{"compound": "hexagonal Hf2CSb(11-20) surface", "space_group": "P63/mmc", "system": "film thickness 8.4 Å", "method": "rev-vdW-DF2", "workfunction [eV]": 4.3}
{"compound": "tetragonal GdCo2Si2", "space_group": "I4/mmm", "system": "neutral vacancy on the cobalt sublattice, periodic cell with 40 atoms", "method": "DFT (PBEsol)", "DOS near EF (about ±0.4 eV) [states/eV per atom]": 0.612, "total spin moment per cell [μB]": 0.000, "maximum local spin moment [μB]": 7.019}
{"compound": "tetragonal NiSe(1 1 0) surface", "space_group": "P42/mnm", "system": "film thickness 9.1 Å", "method": "PBEsol+DMFT", "maximum long-time d-shell magnetic moment in the paramagnetic phase [μB]": 0.727, "largest unscreened (instantaneous) d-shell local moment [μB]": 1.093, "quasi-particle mass in units of the bare band mass": 2.648}
{"compound": "hexagonal ordered MoS0.5Te1.5", "space_group": "P-6m2", "system": "tungsten-on-molybdenum substitution (site 1 of 3), 1 out of 12", "method": "r²SCAN+rVV10", "remark": "doubtful", "c-axis length [Å]": 27.54}
{"compound": "orthorhombic Zr2TiN", "space_group": "Immm", "method": "DFT (PBEsol)", "V/N [Å3/atom]": 16}
{"compound": "orthorhombic TiTaIr2Co4", "space_group": "Pmm2", "method": "r2SCAN meta-GGA", "unit-cell parameter a [Å]": 3.662, "b-axis length [Å]": 3.697, "c-axis length [Å]": 7.404}
{"compound": "cubic ordered GeTe0.25Se0.75", "space_group": "Pm-3m", "method": "r²SCAN+rVV10", "formation energy per atom [eV per atom]": -0.1}
{"compound": "Rh2O3(II)-type Al2O3", "system": "palladium-on-aluminum substitution, 1 out of 16", "method": "HSE06 hybrid DFT", "substitution energy E_sub [eV]": 7.9}
{"compound": "hexagonal Ti3Ni13", "space_group": "P-6m2", "method": "DFT-LDA", "remark": "doubtful: it includes the strain energy of another functional's geometry", "formation energy per atom [eV per atom]": -0.4}
{"compound": "orthorhombic Al6PAs5", "space_group": "C222", "system": "neutral vacancy on the arsenic sublattice (site 3 of 3), pure-element reservoirs, 48-atom supercell", "method": "DFT (PBEsol)", "energy of formation [eV]": 3.9}
{"compound": "tetragonal ordered Cs1.5K0.5S", "space_group": "P-4m2", "method": "DFT-LDA", "V/N [Å3/atom]": 38}
{"compound": "Cu2HgBr3I", "space_group": "P1", "system": "Te substituting for I, 1 in 5", "method": "DFT (PBEsol)", "remark": "doubtful", "total spin moment per cell [μB]": 0.483, "maximum local spin moment [μB]": 0.068}
{"compound": "tetragonal ordered ZrIn0.5Al0.5", "space_group": "P4/mmm", "method": "rSCAN", "computed VBM–CBM gap [eV]": 0.0}
{"compound": "HgSnBi2", "space_group": "R-3m", "system": "(11-20) surface, 6.6 Å film", "method": "r2SCAN meta-GGA", "surface energy per unit area [J m-2]": 0.4}
{"compound": "orthorhombic YTeBr", "space_group": "Pmmn", "method": "rVV10", "hole effective mass (harmonic mean over directions) [m₀]": 0.473, "VRH shear modulus G [GPa]": 9.56, "E_Hill [GPa]": 25.49, "ν (Hill average)": 0.333}
{"compound": "monoclinic ordered In0.75Al0.25N", "space_group": "Pm", "method": "HSE06 hybrid DFT", "unit-cell parameter a [Å]": 5.535, "b-axis length [Å]": 3.415, "c-axis length [Å]": 11.90}
{"compound": "trigonal Ta5Nb5C2N3", "space_group": "P3m1", "method": "SevenNet-l3i5 (machine-learned potential)", "elastic stiffness constant C44 [GPa]": 82.81, "ν (Hill average)": 0.341}
{"compound": "delafossite YCuO2", "space_group": "R-3m", "system": "antimony-on-copper substitution, 1 out of 7", "method": "SOGGA11-X", "computed energy gap between occupied and unoccupied states [eV]": 2.963, "total spin moment per cell [μB]": 2, "maximum local spin moment [μB]": 0.930}
{"compound": "FeSi-type CrGe", "method": "DFT-LDA", "DOS near EF (about ±0.2 eV) [states/eV per atom]": 1.156, "DOS spin polarization near EF [%]": 11.05, "maximum local spin moment [μB]": 0.312}
{"compound": "Ga4S4TeSe", "space_group": "Imm2", "method": "DFT (PBEsol)", "E_mix (ref. Ga2S2Te and Ga2S2Se, both I41md) [meV per atom]": 1.482}
{"compound": "Sr2ScRuO6", "space_group": "C2/m", "system": "neutral Sc-on-Sr antisite, 30-atom cell, from the pure elements", "method": "r²SCAN+D3(BJ)", "remark": "not the ground state", "energy of formation [eV]": -0.2}
{"compound": "monoclinic HfTi3Ni3Si5", "space_group": "Pm", "system": "neutral vacancy on the titanium sublattice (next to 4 Ni, 6 Si and 2 Ti), periodic cell with 24 atoms", "method": "r²SCAN+SOC", "DOS near EF (about ±0.4 eV) [states/eV per atom]": 0.579}
{"compound": "trigonal YScAlN3", "space_group": "P3m1", "system": "neutral vacancy on the nitrogen sublattice (site 2 of 6), periodic cell with 48 atoms", "method": "HSE06 hybrid DFT", "computed energy gap between occupied and unoccupied states [eV]": 0.000}
{"compound": "trigonal ordered Sc0.5Al0.5N", "space_group": "P3m1", "system": "indium-on-aluminum substitution (site 1 of 2), 1 out of 8", "method": "B3PW91", "computed maximum gap around the Fermi energy [eV]": 4.679, "computed energy gap between occupied and unoccupied states [eV]": 4.679}
{"compound": "LaYCu2", "space_group": "Fm-3m", "system": "(110) surface, 7.5 Å film", "method": "HSE06 hybrid DFT", "remark": "doubtful", "DOS near EF (about ±0.2 eV) [states/eV per atom]": 0.756}
{"compound": "tetragonal Ti5Se4", "space_group": "I4/m", "system": "phosphorus-on-selenium substitution, 1 out of 12", "method": "r²SCAN+SOC", "DOS near EF (about ±0.4 eV) [states/eV per atom]": 0.778}
{"compound": "monoclinic Sc2CoSiGe", "space_group": "C2/m", "method": "DFT-LDA", "remark": "doubtful: it includes the strain energy of another functional's geometry", "formation energy per atom [eV per atom]": -0.9}
{"compound": "monoclinic MgZnSiO4", "space_group": "P2/m", "method": "vdW-DF", "remark": "doubtful: it includes the strain energy of another functional's geometry", "formation energy per atom [eV per atom]": -2.4}
{"compound": "tetragonal VFeRh14", "space_group": "P4/mmm", "system": "neutral antisite iron on the rhodium sublattice (site 2 of 5), periodic cell with 32 atoms", "method": "DFT (PBEsol)", "DOS near EF (about ±0.4 eV) [states/eV per atom]": 1.138, "DOS spin polarization near EF [%]": 3.92, "total spin moment per cell [μB]": 9.453, "maximum local spin moment [μB]": 3.022}
{"compound": "orthorhombic Ru3Co4Rh", "space_group": "Pmm2", "method": "r2SCAN meta-GGA", "average bond length from Co to its 12 closest atoms [Å]": 2.583}
{"compound": "orthorhombic InCu3O2(1 1 0) surface", "space_group": "Cmce", "system": "film thickness 9.2 Å", "method": "HSEsol", "computed Eg (direct) [eV]": 1.279}
{"compound": "tetragonal Pt2Pd3Cu", "space_group": "P4/mmm", "system": "neutral interstitial nitrogen atom, pure-element reservoirs, 54-atom supercell", "method": "HSE06 hybrid DFT", "remark": "doubtful: it includes the strain energy of another functional's geometry", "energy of formation [eV]": 1.3}